First-principles data

LiBC4N4 (P-43m), (2 2 1) facet | r2SCAN | surface energy σ 0.29 J m-2
BiNiO4 (I41md) | HSE06 | largest local moment 1.00 μ_B | magnetic polarization J 0.17 T | energy change from FM to the most stable non-FM ordering 12 meV per magnetic atom
BaYF5 (C2/c) | r2SCAN | bulk modulus K 78 GPa
NdRhIn2 (Cmcm) | r2SCAN, at 300 K with vibrations | r2SCAN volume at 300 K including vibrational effects 22.84 A^3/atom
V2GeN (P6_3/mmc), double counting: fixed, bands: pbesol, kelvin: 600 | PBEsol+DMFT at 600 K with a fixed double counting | magnetic-ion share of the DMFT DOS at the gap edge where that share is smaller (0 if gapless or if a wide band sets the gap) 0.00 %
Mo2MnB2 (P4/mbm) | r2SCAN | D_calc 8.36 g cm⁻³ | ΔE vs. competing phases -64 meV/atom | crystal binding energy relative to isolated atoms 5.87 eV atom⁻¹ | D(EF) 0.33 per eV per atom
SrZnSi (P6_3/mmc) | r2SCAN+rVV10 | D_calc 4.24 g cm⁻³ | ΔE vs. competing phases -58 meV/atom | crystal binding energy relative to isolated atoms 3.33 eV atom⁻¹ | D(EF) 0.18 per eV per atom; vs expt.: density 4.13 g/cm³ (Ni2In type, direct density measurement)
Sr3Au8 (Immm) | MS2 | D_calc 11.71 g cm⁻³ | D(EF) 0.32 per eV per atom